Computed values

4H-SiC, Sn dopant on a C site, polytype 4H, h site of the C sublattice, defect charge +1, spin moment 1 μB, 1×10²⁰ defects per cm³, excluding scattering by free carriers; PBEsol (partly with r²SCAN force constants) + T-matrix and Boltzmann transport (remark: the same calculation in r2SCAN missed its lab check on dopants that give free carriers; leaves out scattering by the defect's spin or reorientation; rough, as its electronic state depends on the k-points; sensitive to a small gap between the defect's levels); average phonon-defect scattering rate at 2 THz due to the mass difference only: 1.6 ns⁻¹; average phonon-defect scattering rate at 3 THz due to the mass difference only: 13 ns⁻¹; average phonon-defect scattering rate at 4 THz due to the mass difference only: 110 ns⁻¹; average phonon-defect scattering rate at 6 THz due to the mass difference only: 220 ns⁻¹; average phonon-defect scattering rate at 8 THz due to the mass difference only: 70 ns⁻¹; average phonon-defect scattering rate at 12 THz due to the mass difference only: 83 ns⁻¹
MgO, Hf dopant on a Mg site, charge state +2, free-carrier scattering neglected, defect concentration 1 × 10²⁰ cm⁻³; HSE06 (partly with r²SCAN force constants) + T-matrix and Boltzmann transport (remark: the same calculation in r2SCAN missed its lab check on dopants that give free carriers); average phonon-defect scattering rate at 2 THz due to the mass difference only: 8.8 ns⁻¹; average phonon-defect scattering rate at 3 THz due to the mass difference only: 340 ns⁻¹; average phonon-defect scattering rate at 4 THz due to the mass difference only: 230 ns⁻¹; average phonon-defect scattering rate at 6 THz due to the mass difference only: 48 ns⁻¹; average phonon-defect scattering rate at 8 THz due to the mass difference only: 27 ns⁻¹; average phonon-defect scattering rate at 12 THz due to the mass difference only: 22 ns⁻¹
AlN, Ta dopant on an Al site, charge state +2, free-carrier scattering neglected, defect concentration 1 × 10²⁰ cm⁻³; HSE06 (partly with r²SCAN force constants) + T-matrix and Boltzmann transport (remark: the same calculation in r2SCAN missed its lab check on dopants that give free carriers); average phonon-defect scattering rate at 2 THz due to the mass difference only: 7.0 ns⁻¹; average phonon-defect scattering rate at 3 THz due to the mass difference only: 120 ns⁻¹; average phonon-defect scattering rate at 4 THz due to the mass difference only: 540 ns⁻¹; average phonon-defect scattering rate at 6 THz due to the mass difference only: 88 ns⁻¹; average phonon-defect scattering rate at 8 THz due to the mass difference only: 58 ns⁻¹; average phonon-defect scattering rate at 12 THz due to the mass difference only: 76 ns⁻¹
C in Fd-3m, substitutional O atom, charge state -2, free-carrier scattering neglected, defect concentration 1 × 10²⁰ cm⁻³; HSE06 (partly with r²SCAN force constants) + T-matrix and Boltzmann transport (remark: the same calculation in r2SCAN missed its lab check on dopants that give free carriers; from a small supercell, whose images affect the defect strongly); average phonon-defect scattering rate at 4 THz due to the mass difference only: 0.0045 ns⁻¹; average phonon-defect scattering rate at 6 THz due to the mass difference only: 0.025 ns⁻¹; average phonon-defect scattering rate at 8 THz due to the mass difference only: 0.085 ns⁻¹; average phonon-defect scattering rate at 12 THz due to the mass difference only: 0.60 ns⁻¹; average phonon-defect scattering rate at 16 THz due to the mass difference only: 3.7 ns⁻¹; average phonon-defect scattering rate at 24 THz due to the mass difference only: 10 ns⁻¹
GaAs, P dopant on a Ga site, charge state +1, 1 unpaired electron, free-carrier scattering neglected, defect concentration 1 × 10²⁰ cm⁻³; r²SCAN + T-matrix and Boltzmann transport (remark: this method missed its lab check on dopants that give free carriers; leaves out scattering by the defect's spin or reorientation); average phonon-defect scattering rate at 0.5 THz due to the mass difference only: 0.0033 ns⁻¹; average phonon-defect scattering rate at 1 THz due to the mass difference only: 0.061 ns⁻¹; average phonon-defect scattering rate at 1.5 THz due to the mass difference only: 0.41 ns⁻¹; average phonon-defect scattering rate at 2 THz due to the mass difference only: 2.6 ns⁻¹; average phonon-defect scattering rate at 3 THz due to the mass difference only: 18 ns⁻¹; average phonon-defect scattering rate at 4 THz due to the mass difference only: 3.4 ns⁻¹
monoclinic Ga2O3, H dopant on an O site, 3-coordinated O site shared by two Ga tetrahedra, net charge +1, phonon–carrier scattering omitted, N_defect = 1×10^20 cm^-3; r²SCAN + T-matrix and Boltzmann transport (remark: this method missed its lab check on dopants that give free carriers); average phonon-defect scattering rate at 1.5 THz due to the mass difference only: 0.016 ns⁻¹; average phonon-defect scattering rate at 2 THz due to the mass difference only: 0.055 ns⁻¹; average phonon-defect scattering rate at 3 THz due to the mass difference only: 0.24 ns⁻¹; average phonon-defect scattering rate at 4 THz due to the mass difference only: 0.93 ns⁻¹; average phonon-defect scattering rate at 6 THz due to the mass difference only: 7.2 ns⁻¹
α-Al2O3 in R-3c, Cu dopant on an Al site, charge q = 0, 2S = 2, n_def = 1×10²⁰ cm⁻³; PBEsol (partly with r²SCAN force constants) + T-matrix and Boltzmann transport (remark: the same calculation in r2SCAN missed its lab check; leaves out scattering by the defect's spin or reorientation); average phonon-defect scattering rate at 2 THz due to the mass difference only: 0.17 ns⁻¹; average phonon-defect scattering rate at 3 THz due to the mass difference only: 1.1 ns⁻¹; average phonon-defect scattering rate at 4 THz due to the mass difference only: 5.3 ns⁻¹; average phonon-defect scattering rate at 6 THz due to the mass difference only: 92 ns⁻¹; average phonon-defect scattering rate at 8 THz due to the mass difference only: 75 ns⁻¹; average phonon-defect scattering rate at 12 THz due to the mass difference only: 33 ns⁻¹
ZnInGaO4 in R3m, B on Zn's site, ordered model, charge +1, no free-carrier scattering, 1e20 defects/cm³; PBEsol (partly with r²SCAN force constants) + T-matrix and Boltzmann transport (remark: the same calculation in r2SCAN missed its lab check on dopants that give free carriers; the real, disordered material conducts heat much less well); average phonon-defect scattering rate at 0.5 THz due to the mass difference only: 0.0038 ns⁻¹; average phonon-defect scattering rate at 1 THz due to the mass difference only: 0.061 ns⁻¹; average phonon-defect scattering rate at 1.5 THz due to the mass difference only: 0.30 ns⁻¹; average phonon-defect scattering rate at 2 THz due to the mass difference only: 1.1 ns⁻¹; average phonon-defect scattering rate at 3 THz due to the mass difference only: 12 ns⁻¹; average phonon-defect scattering rate at 4 THz due to the mass difference only: 25 ns⁻¹